DFT results

compound	system	method	remark	result
magnesium and titanium co-doped GaN, rocksalt phase, at 12.5% and 12.5% of the cation sites, respectively	fully relaxed Ga36Mg6Ti6N48 supercell, one special quasi-random structure	HSE06 on r2SCAN+rVV10 geometries	this method missed its lab check	theoretical band gap (counting any defect levels) 2.72 eV
a-InGaZnO4 (low density, 5.24 g/cc)	In atom (bonded to 5 O; 3.69 Å from the defect) at interstitial H (charge +1; as a hydroxyl; nearest metals In at 2.6 Å, In at 2.7 Å, In at 2.7 Å, Zn at 2.7 Å and Zn at 3.6 Å)	r2SCAN	such values missed their lab check, which had only other elements; a learned potential made the glass	quadrupole coupling C_Q of ¹¹⁵In 325 MHz; field-gradient asymmetry η 0.47
the reaction POF3* → PF3* + O* on Ru(0001)	-	r2SCAN+rVV10//rev-vdW-DF2	the same calculation in rev-vdW-DF2 missed its lab check	activation barrier from the adsorbed reactant 0.02 eV; energy of the transition state relative to the gas-phase reactant -1.04 eV
H3O⁺-assisted hydrolytic cleavage of the Ge–O linkage of Ge(OH)2F-OSiH3 (a molecular model of SiGe oxide) in water	extra explicit waters: 3, etchant: 1 M, mechanism: associative	PBE0-D3(BJ)/SMD//B3LYP-D4	this method missed its lab check; the change with temperature is unreliable; probably too high, as the hydronium must stay beside the bond	log10 of the Eyring rate per bond in s⁻¹ (80 °C, 1 mol/L of etchant) 3.5; log10 of the Eyring rate per bond in s⁻¹ (160 °C, 1 mol/L of etchant) 3.3